DFT results

With r2SCAN, we obtain for Zr3US4Se4 (Pm) a magnetic moment of 0.17 μB per atom.
Calculations on hexagonal Zr3IrGa5(10-10) surface (P-62m, No. 189) (t_film = 23.0 Å) with BEEF-vdW yield a theoretical band gap of 0.00 eV.
Calculations on tetragonal Nb4VIr5(101) surface (P4/mmm, No. 123) (t_film = 11.2 Å) with HISS yield a theoretical band gap of 0.00 eV.
With HSE06, we obtain for Co_Al in chalcopyrite LiAlTe2 (1 out of 10) (remark: doubtful) a theoretical widest gap near the Fermi level of 1.192 eV.
Calculations on a nanosheet of monoclinic InAlS3 (C2/m, No. 12) (1L nanosheet) with HSE06+D3 yield a theoretical smallest direct gap of 3.069 eV.
With HSE06, we obtain for Ir_Co in C15 TaCo2 (Fd-3m, No. 227) (1 out of 16) (remark: doubtful: the cell isn't fully relaxed) a density of states within about 0.4 eV of the Fermi level of 0.480 states/eV per atom, a spin polarisation near the Fermi level of 21.27 %, a net spin moment of the cell of 35.08 μB and a largest spin moment on one atom of 2.210 μB.
Calculations on monoclinic ordered CdS0.75Se0.25(010) surface (C2/m, No. 12) (t_film = 3.9 Å) with HSE06 (remark: doubtful: it includes the strain energy of another functional's geometry) yield a surface energy of 0.39 J/m².
Calculations on a (110) surface slab of Au2AgZn (thickness ≈ 10 Å, Cu substituted for the outermost Ag) with PBEsol (remark: doubtful) yield a density of states within about 0.2 eV of the Fermi level of 0.233 states/eV per atom.